[RPBE on r2SCAN geometries] amorphous WN with one added Cu atom, starting positions at the largest voids, after relaxation, mean over sites (remark: the same calculation in r2SCAN missed its lab check; a learned potential made the glass; other atoms move most in some hops; single hops understate the barrier to diffusion): barrier of the easiest single hop = 0.88 eV, solution energy at the easiest hop's saddle (against bulk Cu) = 1.97 eV
[RPBE on r2SCAN geometries] amorphous Ta4N with one added Ta atom, starting positions at the largest voids, after relaxation, mean over sites (remark: the same calculation in r2SCAN missed its lab check; a learned potential made the glass; other atoms move most in some hops; single hops understate the barrier to diffusion): barrier of the easiest single hop = 2.21 eV, solution energy at the easiest hop's saddle (against bulk Ta) = 2.44 eV
[PBEsol on r2SCAN geometries] amorphous TaN with one added Pd atom, starting positions at the largest voids, after relaxation, mean over sites (remark: the same calculation in r2SCAN missed its lab check; a learned potential made the glass; the glass settled further at some sites; single hops understate the barrier to diffusion): barrier of the easiest single hop = 2.03 eV, solution energy at the easiest hop's saddle (against bulk Pd) = 2.24 eV
[r2SCAN meta-GGA] amorphous Ru50Ta50 with one added Sn atom, starting positions at the largest voids, after relaxation, mean over sites (remark: this method missed its lab check; a learned potential made the glass; other atoms move most in some hops; some hops end in hardly any well; single hops understate the barrier to diffusion): barrier of the easiest single hop = 1.70 eV
[r2SCAN meta-GGA] amorphous TaN with one added Bi atom, starting positions at the largest voids, after relaxation, mean over sites (remark: this method missed its lab check; a learned potential made the glass; other atoms move most in some hops; single hops understate the barrier to diffusion): barrier of the easiest single hop = 3.10 eV, solution energy at the easiest hop's saddle (against bulk Bi) = 5.53 eV
[RPBE on r2SCAN geometries] amorphous NbN with one added Cu atom, starting positions at the largest voids, after relaxation, mean over sites (remark: the same calculation in r2SCAN missed its lab check; a learned potential made the glass; the glass settled further at some sites; single hops understate the barrier to diffusion): barrier of the easiest single hop = 2.08 eV, solution energy at the easiest hop's saddle (against bulk Cu) = 2.82 eV
[RPBE on r2SCAN geometries] an extra Rh atom in amorphous W50Si20N30, relaxed from the largest voids, mean over sites (remark: the same calculation in r2SCAN missed its lab check; a learned potential made the glass; single hops understate the barrier to diffusion): barrier of the easiest single hop = 1.26 eV, solution energy at the easiest hop's saddle (against bulk Rh) = 1.46 eV
[RPBE on r2SCAN geometries] an extra Re atom in amorphous Ti42C17N41, relaxed from the largest voids, mean over sites (remark: the same calculation in r2SCAN missed its lab check; a learned potential made the glass; single hops understate the barrier to diffusion): barrier of the easiest single hop = 1.14 eV, solution energy at the easiest hop's saddle (against bulk Re) = 2.55 eV
[r2SCAN meta-GGA] amorphous W2N with one added Ta atom, starting positions at the largest voids, after relaxation, mean over sites (remark: this method missed its lab check; a learned potential made the glass; the glass settled further at some sites; a lower path may be missing; some hops end in hardly any well; other atoms move most in some hops; single hops understate the barrier to diffusion): barrier of the easiest single hop = 1.80 eV, solution energy at the easiest hop's saddle (against bulk Ta) = 1.27 eV
[r2SCAN meta-GGA] amorphous TiSi with one added Ti atom, starting positions at the largest voids, after relaxation, mean over sites (remark: this method missed its lab check; a learned potential made the glass; single hops understate the barrier to diffusion): barrier of the easiest single hop = 1.37 eV, solution energy at the easiest hop's saddle (against bulk Ti) = 1.15 eV
[RPBE on r2SCAN geometries] amorphous Ti42C17N41 with one added W atom, starting positions at the largest voids, after relaxation, mean over sites (remark: the same calculation in r2SCAN missed its lab check; a learned potential made the glass; the glass settled further at some sites; single hops understate the barrier to diffusion): barrier of the easiest single hop = 1.21 eV, solution energy at the easiest hop's saddle (against bulk W) = 2.34 eV
[PBEsol on r2SCAN geometries] an extra W atom in amorphous Ir45Ta55, relaxed from the largest voids, mean over sites (remark: the same calculation in r2SCAN missed its lab check; a learned potential made the glass; single hops understate the barrier to diffusion): barrier of the easiest single hop = 1.67 eV